r2SCAN predicts that rhombohedral BiAlO3 (+1% biaxial strain in the (11-20) plane) has a calculated min. direct gap of 3.463 eV.
SevenNet-l3i5 (machine-learned potential) gives Ba2Sc2O5 (P21/c) a ΔE_f of -3.03 eV/atom.
r2SCAN gives monoclinic chromium nickel telluride (CrNi2Te4) (C2/m, #12) a net magnetic moment μ of 0.35 μ_B/atom.
HLE17 gives Ti6Pb2O (P-3m1) a density of electronic states g(E) within roughly 0.2 eV on either side of the Fermi level of 1.089 states/eV per atom.
HISS predicts that tetragonal Zr-Co-Al compound ZrCo3Al2 (P4/mmm, #123) has a density of electronic states g(E) within roughly 0.2 eV on either side of the Fermi level of 0.285 states/eV per atom.
HSE06 gives orthorhombic BeSiSb2 (Aem2, #39) a calculated energy gap of 0.68 eV.
HSE06 predicts that rhombohedral La-Mg-In compound La4MgIn3 (R-3m, #166) has a cell volume per atom of 31.1 Å3/atom.
r2SCAN predicts that orthorhombic Ti-Ga compound Ti3Ga4 (Immm, #71) has a cell volume per atom of 15.7 Å3/atom.